{"formula": "methylated amorphous SiO2 (a model of SiOCH), with 2.8 Si-CH3 and 1.4 OH per nm²", "case": "reaction O-H* + RuO4 → O-RuO3(OH)*, 1.45 nm² cell", "xc": "r2SCAN+rVV10", "remark": "not checked against measurements; one patch of a glass that a learned potential made; the slab may have a lower form", "adsorbed-product state energy with respect to the isolated reactants [eV]": 0.54}
{"formula": "amorphous SiO2 network averaging 1/6 OH group per Si atom (model stoichiometry Si36O75H6)", "case": "reaction Si-OH + H2O → Si-OH + H2O of one molecule with one Si-OH bond, mean value for 3 representative bonds", "xc": "rev-vdW-DF2 on r2SCAN+rVV10 geometries", "remark": "the same calculation in r2SCAN+rVV10 missed its lab check on reaction energies; the glass is a bond-switching model; an exchange, so it measures only a rearrangement of the glass", "energy of reaction (referenced to the free gas and pristine glass, with the byproduct desorbed to the gas phase, negative when favorable) [eV]": 0.00}
{"formula": "amorphous TiO2 with 4.1 OH per nm²", "case": "reaction [C6H6N]* + Ru(tmm)(CO)3 → [C6H6N]Ru(tmm)(CO)2* + CO (Ru(tmm)(CO)3 = tricarbonyl(trimethylenemethane)ruthenium) at a full inhibitor layer of aniline (bound by aniline + OH* → C6H6N* + H2O; 2.7 per nm²), 1.46 nm² cell", "xc": "HSE06-D3(BJ)//r2SCAN+rVV10", "remark": "not checked against measurements; one patch of a glass that a learned potential made; the separated products may be too high", "reaction energy from the separated reactants to the separated products [eV]": 0.20}
{"formula": "CH3C(O)NC* → CH3* + CNCO* on Co(0001)", "xc": "optB88-vdW//rev-vdW-DF2", "remark": "not checked against measurements", "ΔrE for separately adsorbed species [eV]": 0.75}
{"formula": "the reaction SiHBr3* → SiHBr2* + Br* on Si-terminated tetragonal MoSi2(112)", "xc": "r2SCAN+rVV10//rev-vdW-DF2", "remark": "not checked against measurements", "ΔrE for separately adsorbed species [eV]": -1.55}
{"formula": "reaction Ru(Me-amd)* + O* → Ru(CH3NC(CH3)NCH2)* + OH* on Ru(10-11)", "case": "Me-amd: N,N'-dimethylacetamidinate", "xc": "optB88-vdW//rev-vdW-DF2", "remark": "this method puts whole depositions too far uphill", "ΔrE for separately adsorbed species [eV]": 0.24}
{"formula": "silicon (100)-(2×1) with a single hydrogen on each dimer atom", "case": "etch step (*Ge)2(*GeH)SiH + H2O2(g) → (*Ge)2SiH(OH) + *GeH(OH) (H2O2 breaking the Si-Ge dimer bond; Ge in place of three of the site's Si neighbours), 1.18 nm² surface cell", "xc": "r2SCAN+rVV10", "remark": "not checked against measurements", "reaction energy with the separated reactants as the zero of energy [eV]": -4.64}
{"formula": "Al(N(CH3)2)3* + RhCl(CO)2* → Al(N(CH3)2)3Cl* + Rh(CO)2* on the Al/Rh-terminated RhAl(110) surface", "xc": "RPBE//rev-vdW-DF2", "remark": "this method puts whole depositions too far uphill", "ΔrE for separately adsorbed species [eV]": -0.11}
{"formula": "the reaction Ta(N(CH3)2)5(NH3)* → Ta(N(CH3)2)5* + NH3* on N-terminated ε-TaN(10-11)", "xc": "r2SCAN+rVV10//rev-vdW-DF2", "remark": "this method puts whole depositions too far uphill", "ΔrE for separately adsorbed species [eV]": -2.42}
{"formula": "amorphous Si36N22C28H54 (SiCN:H, [H] = 39 at.%)", "case": "reaction Si-H + H2O → Si-OH + H2 of one molecule with one Si-H bond, single site chosen for low TS energy, bond length: 1.5 Å, attacked Si coordination: 1 H + 1 N + 2 C, leaving H coordination: 1 Si", "xc": "rev-vdW-DF2 on r2SCAN+rVV10 geometries", "remark": "the same calculation in r2SCAN+rVV10 missed its lab check on reaction energies; the glass is a bond-switching model", "energy of reaction (referenced to the free gas and pristine glass, with the byproduct desorbed to the gas phase, negative when favorable) [eV]": -1.07}
{"formula": "pristine (100) surface of TiN", "case": "reaction Ru(dmbd)(CO)3 → Ru(dmbd)(CO)2* + CO* (Ru(dmbd)(CO)3 = tricarbonyl(2,3-dimethylbutadiene)ruthenium) at a full inhibitor layer of ethanol (bound by EtOH → C2H5O* + ½ H2; 6.7 per nm²), 1.78 nm² supercell", "xc": "rev-vdW-DF2//r2SCAN+rVV10", "remark": "not checked against measurements", "adsorbed-product state energy with respect to the isolated reactants [eV]": 1.07}
{"formula": "the reaction Si2H6* → SiH3SiH2* + H* on Cu(111)", "xc": "RPBE//rev-vdW-DF2", "remark": "not checked against measurements; an adsorbate has partly split", "ΔrE for separately adsorbed species [eV]": -0.07}
{"formula": "the reaction CH3C(C)CH2* → CH3CC* + CH2* on Al-terminated Al3Ta(110)", "xc": "RPBE//rev-vdW-DF2", "remark": "not checked against measurements", "ΔrE for separately adsorbed species [eV]": 0.28}
{"formula": "Ir(111) clean surface", "case": "reaction Et* + H* → C2H6 (ligand's removal by adsorbed hydrogen; following C2H6 → Et* + H*), 1.02 nm² surface cell", "xc": "rev-vdW-DF2//r2SCAN+rVV10", "remark": "not checked against measurements", "overall reaction energy, products separated [eV]": 0.27, "E_rxn, adsorbed final state, no desorption [eV]": 0.02, "ΔE_des of the gaseous product [eV]": 0.25}
{"formula": "CH3CC* dissociation to CH2CC* + H* at the (321) surface of molybdenum", "xc": "RPBE//rev-vdW-DF2", "remark": "not checked against measurements", "ΔrE for separately adsorbed species [eV]": -0.23}
{"formula": "SiCl4* → SiCl3* + Cl* on Ru/Si-terminated RuSi(110) with the CsCl structure", "xc": "optB88-vdW//rev-vdW-DF2", "remark": "not checked against measurements", "ΔrE for separately adsorbed species [eV]": -0.97}
{"formula": "amorphous HfO2 with 6.7 OH per nm²", "case": "reaction MoCl5 → MoCl4* + Cl* at a full inhibitor layer of acetylacetone (enol) (bound by Hacac + OH* → C5H7O2* + H2O; 3.3 per nm²), less one molecule per cell,, 1.19 nm² cell", "xc": "optB88-vdW//r2SCAN+rVV10", "remark": "not checked against measurements; one patch of a glass that a learned potential made; other bonds change too", "adsorbed-product state energy with respect to the isolated reactants [eV]": -1.78}
{"formula": "hydroxylated monoclinic ZrO2(-111), with 4.5 bridging OH per nm²", "case": "reaction C6H11* + H2O → C6H12O + H* at a full inhibitor layer of 3-hexyne (bound by hexyne + H* → C6H11*; 3.0 per nm²), 1.33 nm² cell", "xc": "r2SCAN+rVV10", "remark": "this method missed its lab check on layers' densities and losses", "adsorbed-product state energy with respect to the isolated reactants [eV]": -0.30, "reaction energy from the separated reactants to the separated products [eV]": 0.53, "gaseous product desorption energy [eV]": 0.82}
{"formula": "surface reaction SiN(C(CH3)(NCH3))(CH3)(ads) → Me-amd(ads) + Si(ads) on Rh(111)", "case": "Me-amd: N,N'-dimethylacetamidinate", "xc": "rev-vdW-DF2", "remark": "not checked against measurements", "ΔrE for separately adsorbed species [eV]": -0.07}
{"formula": "splitting of chemisorbed CH3 into adsorbed CH2 and a hydrogen adatom on Si-terminated NiSi2(111)", "xc": "rev-vdW-DF2", "remark": "not checked against measurements", "ΔrE for separately adsorbed species [eV]": 1.03}
{"formula": "reaction Al(acac)(CH3)* → Al(acac)* + CH3* on Al-terminated θ-CuAl2(001)", "case": "acac: acetylacetonate", "xc": "optB88-vdW//rev-vdW-DF2", "remark": "this method puts whole depositions too far uphill; the surface itself rearranges", "ΔrE for separately adsorbed species [eV]": 0.73}
{"formula": "clean (001) surface of C54-type TiSi2", "case": "reaction Hf(NEtMe)4 → C12H31HfN4* + H* (by C-H scission, with further changes of bonds; Hf(NEtMe)4 = tetrakis(ethylmethylamido)hafnium), 1.57 nm² supercell", "xc": "RPBE//r2SCAN+rVV10", "remark": "not checked against measurements; other bonds change too; the slab has a lower form", "adsorbed-product state energy with respect to the isolated reactants [eV]": 0.99}
{"formula": "Al(acac)Cl* → AlCl* + acac* on the Al/Ni-terminated NiAl(110) surface", "case": "acac: acetylacetonate", "xc": "r2SCAN+rVV10//rev-vdW-DF2", "remark": "this method puts whole depositions too far uphill", "ΔrE for separately adsorbed species [eV]": 1.10}
{"formula": "non-crystalline InGaZnO4 with 6.9 surface OH per nm²", "case": "reaction O-H* + TiCl4 → O-TiCl3* + HCl (first ligand exchange), 1.16 nm² surface cell", "xc": "HSE06-D3(BJ)//r2SCAN+rVV10", "remark": "not checked against measurements; one patch of a glass that a learned potential made; other bonds change too", "reaction energy from separated reactants to separated products [eV]": -1.53, "energy of reaction from isolated reactants to adsorbed products, before any product desorbs [eV]": -1.58, "ΔE_des of the gaseous product [eV]": 0.05}
{"formula": "C2H5* decomposition to C2H4* + H* over Co/Si-terminated CoSi(100) with 15.4 atoms/nm² of predeposited silicon", "case": "surface cell area 1.17 nm²", "xc": "rev-vdW-DF2", "remark": "not checked against measurements; the surface itself rearranges; the layer rearranges into a higher form than its reference, and a lower one may exist", "ΔrE for separately adsorbed species [eV]": -0.20}
{"formula": "SiCl* + H* → HCl* + Si* on NiSi (111), mixed Ni–Si terminated surface", "xc": "r2SCAN+rVV10//rev-vdW-DF2", "remark": "not checked against measurements", "ΔrE for separately adsorbed species [eV]": 1.72}
{"formula": "clean W(110) surface", "case": "reaction AcOH → OAc* + H* (by O-H scission; AcOH = acetic acid), 1.13 nm² supercell", "xc": "r2SCAN+rVV10", "remark": "not checked against measurements", "adsorbed-product state energy with respect to the isolated reactants [eV]": -3.07}
{"formula": "reaction Ru(tmm)(CO)2* → Ru(CO)2* + tmm* on Al-terminated RuAl(100)", "case": "tmm: trimethylenemethane", "xc": "rev-vdW-DF2", "remark": "this method puts whole depositions too far uphill; a bond is so stretched that an adsorbate may be little more than its pieces", "ΔrE for separately adsorbed species [eV]": -0.29}
{"formula": "Cu2O(100) with 5.6 bridging OH per nm² (a model of copper's native oxide)", "case": "reaction Hf(NEtMe)4 → Hf(NEtMe)3* + NEtMe* (with further changes of bonds; Hf(NEtMe)4 = tetrakis(ethylmethylamido)hafnium), 1.43 nm² cell", "xc": "r2SCAN+rVV10", "remark": "not checked against measurements; other bonds change too", "energy of the adsorbed products relative to the separated reactants, with surface annealing [eV]": -2.48}
{"formula": "the reaction Mo(NH)Cl2* + H* → Mo(NH)Cl* + HCl* on Mo/N-terminated β-Mo2N(001)", "xc": "r2SCAN+rVV10//rev-vdW-DF2", "remark": "this method puts whole depositions too far uphill", "ΔrE for separately adsorbed species [eV]": 1.76}
{"formula": "otherwise passivated Si(001)-(2×1):H surface", "case": "reaction SnCl2(g) → SnCl2* (addition to dangling bonds; the Sn atom bridges the two sites) at the two atoms of one dimer (bare Ge and bare Ge), 2.36 nm² supercell", "xc": "rev-vdW-DF2//r2SCAN+rVV10", "remark": "not checked against measurements", "E_rxn of the product vs. separated reactants [eV]": -0.98}
{"formula": "otherwise H-covered Si(001) with a (2×1) reconstruction", "case": "reaction Si2H6(g) → SiH3* + SiH3* (dissociative adsorption; SiH3 goes to the Sb atom and SiH3 to the Si atom) at the two atoms of one dimer (bare Si and bare Sb), 2.36 nm² surface cell", "xc": "HSE06-D3(BJ)//r2SCAN+rVV10 with a ωB97M-V cluster correction", "remark": "not checked against measurements; other bonds change too; the surface rearranged as it relaxed", "reaction energy with the separated reactants as the zero of energy, to the product [eV]": -0.37}